DFT results

Task: estimate the RPBE on rescaled r2SCAN geometries result for an excess bromine atom in a-Ru50Ta50 (in one cell, at the highest saddle of the easiest endless path, with nearby atoms Ru 2.36, Ru 2.42, Ta 2.54, Ta 2.54, Ta 2.61, Ta 2.64 Å away, without zero-point energy) (remark: not checked against measurements; a site's energy may be too low, if the glass itself settled; for H in metallic glasses such barriers are mostly above the measured ones; a learned potential made the glass).
Answer: activation energy for diffusion 2.83 eV

Q: What does DFT-r2SCAN give for an excess fluorine atom in a-Ru80P20 (average over simulation cells, zero-point energy not included) (remark: not checked against measurements; a most stable site has a host atom moved to another place, and a lower one may have been missed; leaves out a cell with no converged saddle; for H in metallic glasses such barriers are mostly above the measured ones; a learned potential made the glass)?
A: The activation energy for diffusion is 2.03 eV.

Q: What does DFT-r2SCAN give for an excess oxygen atom in a-Ru46W28N26 (average over simulation cells, zero-point energy not included) (remark: not checked against measurements; the glass itself settled at a site, which makes this unsure; a most stable site has a host atom moved to another place, and a lower one may have been missed; leaves out a cell with no converged saddle; for H in metallic glasses such barriers are mostly above the measured ones; a learned potential made the glass)?
A: The activation energy for diffusion is 2.11 eV.

Task: estimate the DFT-r2SCAN result for an extra Br atom in amorphous WSi2 (mean over cells, without zero-point energy) (remark: not checked against measurements; a site's energy may be too low, if the glass itself settled; a most stable site has a host atom moved to another place, and a lower one may have been missed; leaves out a cell with no converged saddle; for H in metallic glasses such barriers are mostly above the measured ones; a learned potential made the glass).
Answer: activation energy for diffusion 3.77 eV

Task: estimate the DFT-r2SCAN result for an excess bromine atom in a-Ti37Al27C36 (in one cell, at the highest saddle of the easiest endless path, with nearby atoms Al 2.35, Ti 2.44, Al 2.60, Ti 2.64, Al 2.69 Å away, without zero-point energy) (remark: not checked against measurements; a most stable site has a host atom moved to another place, and a lower one may have been missed; for H in metallic glasses such barriers are mostly above the measured ones; a learned potential made the glass).
Answer: activation energy for diffusion 4.29 eV